DFT results

Within rev-vdW-DF2, Si-terminated C49-TiSi2(021) with subsurface interstitial H (axes a < c < b, the most weakly bound atom of an adsorbed layer of 9.8 H atoms/nm² (8 per cell), with the others left on the surface, most stable site up to 2.37 Å deep) (remark: the real surface would probably be partly covered by its own adatoms; metastable, as a structure with another adatom moved lies lower) is found to have a maximum host displacement Δr_max due to all H atoms in the cell of 0.42 angstrom and a lattice distortion energy of the host per cell, induced by all H atoms together of 1.19 eV. the transition-state structure for S diffusing into TaSi2(10-12) (Si termination) (S areal density 1.0 nm⁻², path endpoints: lowest-energy sites on the surface and up to 2.15 Å below it) was studied in rev-vdW-DF2, where its maximum relaxation distance of any host atom equals 1.48 angstrom and its host-lattice distortion energy E_dist equals 5.15 eV. subsurface interstitial N in stepped Mo(321) (least strongly bound atom of the N adlayer (10.8 nm⁻², 6 per cell), lowest-energy site at a depth of up to 2.15 Å, other adatoms remaining on the surface) was studied in rev-vdW-DF2 (remark: metastable, as a structure with another adatom moved lies lower), where its maximum host displacement Δr_max due to all N atoms in the cell equals 1.01 angstrom and its lattice distortion energy of the host per cell, induced by all N atoms together equals 5.04 eV. Within rev-vdW-DF2, the transition-state structure for S diffusing into ScSi(010) (Sc termination) (axes c < a < b, 1.7 S atoms/nm², between its most stable site on the surface and that up to 2.15 Å deep) (remark: run without spin, though it may be magnetic; a whole plane shifted sideways, so it may depend on the slab's size; the saddle leads to a state with a displaced host atom) is found to have a maximum relaxation distance of any host atom of 1.12 angstrom and a host-lattice distortion energy E_dist of 3.26 eV.